Computed values

Compound & Space group & System & Functional & Remark & Result \\
\hline
non-crystalline Ga-Zn oxide of metal composition Ga:Zn = 1:5 & - & O atom (bonded to 1 Ga and 3 Zn; 2.92 Å from the defect) at an O vacancy (charge 0; the missing O was bonded to 1 Ga and 3 Zn; nearest metals Zn at 1.4 Å, Zn at 1.8 Å, Zn at 1.9 Å, Ga at 3.0 Å and Zn at 3.4 Å) & DFT (r2SCAN) & such values missed their lab check; a learned potential made the glass; includes a lasting rearrangement of the glass & quadrupole coupling C_Q of ¹⁷O -4.32 MHz; field-gradient asymmetry η 0.46 \\
interstitial Ta impurity in hydrogenated silicon nitride dielectric (amorphous SiN:H, [H] = 20 at.%) & - & charge +1, Fermi level at mid-gap, mean over cells' lowest sites & r2SCAN+rVV10 on r2SCAN geometries & not checked against measurements; the glass is a bond-switching model; the glass settled further in some cells & solution energy (against bulk Ta) 1.57 eV; solution energy (against a free Ta atom) -6.74 eV \\
amorphous HfO2 with 6.7 OH groups/nm² & - & surface O atom (bonded to H and Hf, and to Mo of the adsorbate; 0.1 Å below the adsorbate-free surface's top heavy atom; one of 2 alike) beside intact adsorbed Mo(NMe2)4, coverage 0.84 per nm² & HSE06 ΔSCF on r2SCAN+rVV10 geometries & its lab check passed, but had no case like this; one small patch, and a learned potential made the glass; a lower magnetic state wasn't used; at best metastable, as a reacted form is lower & core-level O 1s binding energy (from the vacuum level of the adsorbate-free surface, calibrated to one measured line) 536.02 eV; core-level O 1s binding-energy shift (relative to the substrate's own line) 1.67 eV \\
H2O adsorbed on Ru(0001) precovered with 1.9 (Cp) per nm² & - & 1.59 nm² cell & rev-vdW-DF2 & this method missed its lab check on clean surfaces & adsorption energy (negative if bound) -0.51 eV \\
perovskite BaZrO3 with 2 Er for Zr and 1 O vacancy in 8 formula units & - & lowest arrangement found, stress-free, space group Pmm2, pseudocubic axes a ≤ b ≤ c & PBEsol on r2SCAN+rVV10 geometries & not checked against measurements & mean Born effective charge of Er along a 2.87 e; mean Born effective charge of Er along b 4.51 e; mean Born effective charge of Er along c 4.50 e; mean Born effective charge of O along a -2.79 e; mean Born effective charge of O along b -2.82 e; mean Born effective charge of O along c -2.84 e \\
non-crystalline In-Ga oxide of metal composition In:Ga = 1:5 & - & In atom (bonded to 6 O; 2.56 Å from the defect) at interstitial H (charge -1; as a hydroxyl; nearest metals Ga at 2.2 Å, In at 2.6 Å, Ga at 2.8 Å, Ga at 2.8 Å and Ga at 3.1 Å) & DFT (r2SCAN) & not checked against measurements; a learned potential made the glass; metals trap two of the electrons, and in HSE06 such forms are almost never as stable as charge +1; includes a lasting rearrangement of the glass; without the cell's charged background, about 0.2 eV higher per unit of positive charge; with the core hole its sign may differ & initial-state In 1s binding-energy shift (relative to its element's mean in the defect-free film) -0.81 eV; initial-state In 1s binding-energy shift (relative to the same atom without the defect) -0.24 eV \\
amorphous GeO2 & - & reaction Ge-O + NH3 → Ge-NH2 + H-O of one molecule with one Ge-O bond, at one 1.77 Å bond picked for a low transition state, with the attacked Ge bonded to 4 O, and the leaving O to 2 Ge at an angle of 114° to the bond & r2SCAN on r2SCAN+rVV10 geometries & the same calculation in r2SCAN+rVV10 missed its lab check on reaction energies; a learned potential made the glass & reaction energy (from the free gas and the empty glass, negative if favourable) -0.47 eV \\
silicon (111) with a full monolayer of OH, one on each top-layer atom & - & etch step (*Si)3Si(OH) + HCl(g) → (*Si)3SiCl + H2O(g) (HCl replacing OH), 1.15 nm² cell & r2SCAN+rVV10 & not checked against measurements; a proton is already shared or passed in the adsorbed state & adsorption energy before reaction (negative if bound) -0.58 eV \\
α-aluminum(III) oxide & R-3c & Hf dopant on an Al site adjacent to a Ge dopant on an Al site, charge -1, spin 1/2, about C3 symmetry, nucleus: O with 3 Al at 1.81 to 1.91 Å and 1 Ge at 2.01 Å, 2.01 Å from the atom with the most spin, mean of 3 alike & r2SCAN on HSE06 geometries & - & quadrupole coupling eQVzz/h of ¹⁷O -1.84 MHz; net spin on the atom (in its Voronoi cell) 0.065 electrons \\
rock salt Al0.75Sc0.25N with C on 4.17% of the anion sites and O on 4.17% of the anion sites & - & stress-free, one quasi-random Al36Sc12C2N44O2 cell & r2SCAN+rVV10 & - & volume per cation site 18.26 Å³ \\
orthorhombic molybdenum hemicarbide (Mo2C) & Pbcn & Cl hopping between interstitial positions, in the fastest direction, along [001], under 1 bar of Cl2, as if the solution stayed dilute and no compound formed & r2SCAN+rVV10 + harmonic transition-state theory on rescaled r2SCAN geometries and vibrations & not checked against measurements; the lowest interstitial has a host atom off its site, which may take a high barrier to reach; in the undisturbed crystal it would dissolve less, bind to vacancies more strongly and perhaps move faster; the small cell strains the saddle, raising its energy; one saddle of the network is mostly a move of host atoms, with an assumed prefactor; reaching this path from the most stable site may cost more & log10 of the permeability in atoms/(m s) (100 °C) -56.0; log10 of the permeability in atoms/(m s) (400 °C) -23.5; log10 of the permeability in atoms/(m s) (800 °C) -8.4 \\
bare monoclinic ZrO2(-111) & - & W atom (in F4W; bonded to 4 F, and to 2 O of the surface) of the adsorbed product of the step WF5* → WF4* + F* (earlier: WF6 dissociates at its bond to F), coverage 0.75 per nm² & r2SCAN on r2SCAN+rVV10 geometries & the product may have lower forms & Bader charge of W (ground state) 3.15 e \\